{"formula": "Mg₂O₂PSc", "sg": "I4/mmm, tetragonal", "xc": "PBEsol", "remark": "without LO-TO splitting", "highest-frequency Γ mode without LO–TO splitting [cm-1]": 568}
{"formula": "Ga2AlAs3", "sg": "Imm2", "case": "+0.8% uniaxial strain along [010]", "xc": "GFN1-xTB (tight binding)", "remark": "without LO-TO splitting", "highest-frequency Γ mode without LO–TO splitting [cm-1]": 322}
{"formula": "GaGeSbSe₄", "sg": "I4̄m2, tetragonal", "xc": "MACE-MPA-0 (machine-learned potential)", "remark": "without LO-TO splitting", "highest-frequency Γ mode without LO–TO splitting [cm-1]": 149}
{"formula": "PbAl2B2O7", "sg": "R32", "xc": "SevenNet-l3i5 (machine-learned potential)", "remark": "without LO-TO splitting", "highest-frequency Γ mode without LO–TO splitting [cm-1]": 1226}